Simulation summary

crystal	system	theory	remark	result
alpha-cristobalite SiO₂ (101) surface bearing 4.9 F per square nanometre	ligand transfer F* + Hacac → acac* + HF, which hands acac to a top Si atom (originally bonded to 3 O and 1 F), 1.63 nm² supercell	ωB97M-V//r2SCAN+rVV10 with a CCSD(T) cluster correction	not checked against measurements; the product has a lower form	ΔEr from isolated reactants to desorbed products 0.64 eV; energy to desorb the gaseous product 0.38 eV
cyclo[C(CHCH₃)CHCHCHCHCH]* + O* → cyclo[C(CHCH₂)CHCHCHCHCH]* + OH* on Mo(321)	-	RPBE//rev-vdW-DF2	not checked against measurements	reaction energy E_rxn, non-interacting separate adsorbates 0.35 eV
*CHNH → *CH + *NH on β-Mo₂N(001) (Mo/N-terminated)	-	rev-vdW-DF2	not checked against measurements	reaction energy E_rxn, non-interacting separate adsorbates -0.86 eV
CH₃CH₂OH* dissociation to CH₃CH₂O* + H* on F/Ir(111) with 11.6 F atoms/nm²	supercell area of 1.03 nm²	rev-vdW-DF2	not checked against measurements	reaction energy E_rxn, non-interacting separate adsorbates 0.71 eV
a-SiOₓ (x = 1.5, Si₄₄O₆₆ model)	reaction Si-Si + NH3 → Si-NH2 + H-Si of one molecule with one Si-Si bond, at one representative 2.29 Å bond, attacked Si coordinated to 2 O and 2 Si, leaving Si coordinated to 1 O and 3 Si at 101°, 104° and 110° to that bond	r2SCAN on r2SCAN+rVV10 geometries	the same calculation in r2SCAN+rVV10 missed its lab check on reaction energies; the glass is a bond-switching model	reaction energy ΔE referenced to the isolated molecule and the bare glass, negative if favorable 0.88 eV
bare Ru(0001)	reaction EtI → C2H4* + I* + H* (in which further bonds part too; EtI = iodoethane), 1.01 nm² cell	r2SCAN+rVV10	not checked against measurements; other bonds change too	energy change from isolated reactants to adsorbed products, surface annealed -3.89 eV
CHNH₂* → CNH₂* + H* on Ni/Si-terminated NiSi(111)	-	RPBE//rev-vdW-DF2	not checked against measurements	reaction energy E_rxn, non-interacting separate adsorbates 0.42 eV
otherwise H-covered 4H-SiC(0001) with bilayer steps	reaction F* + H* → HF(g) (recombinative desorption) at two neighbouring atoms of a step's edge (C-F and C-H), 2.62 nm² cell	r2SCAN+rVV10	not checked against measurements; its electronic state is in doubt; other bonds change too; the surface rearranged as it relaxed	pre-desorption reaction energy (to adsorbed products) 2.33 eV; desorption energy of the volatile product 0.24 eV
otherwise hydrogen-terminated Si(001) 2x1 surface with rebonded SB-type steps	reaction SiHCl(g) → SiHCl* (addition to dangling bonds; the Si atom bridges the two sites) at two neighbouring rebonded atoms at a step's foot (bare Si and bare Si), 4.73 nm² supercell	r2SCAN+rVV10	not checked against measurements	overall reaction energy, from the separated reactants to the product -3.76 eV
amorphous SiBCN with 8 at.% H (Si₂₈B₂₄N₅₄C₈H₁₀ model)	reaction Si-N + HF → Si-F + H-N of one molecule with one Si-N bond, lowest value found among bonds of this type	r2SCAN+rVV10	this method missed its lab check on reaction energies; the glass is a bond-switching model; this glass's gap and easiest reactions may be those of defects	reaction energy ΔE referenced to the isolated molecule and the bare glass, negative if favorable -3.05 eV
*MoCl₃ → *MoCl₂ + *Cl on t-MoSi₂(112) (tetragonal phase, Si-terminated)	-	rev-vdW-DF2	this method puts whole depositions too far uphill	reaction energy E_rxn, non-interacting separate adsorbates -0.45 eV
IrCl(CO)* → Ir(CO)* + Cl* on Al/Ir-terminated IrAl(110)	-	optB88-vdW//rev-vdW-DF2	this method puts whole depositions too far uphill	reaction energy E_rxn, non-interacting separate adsorbates 0.34 eV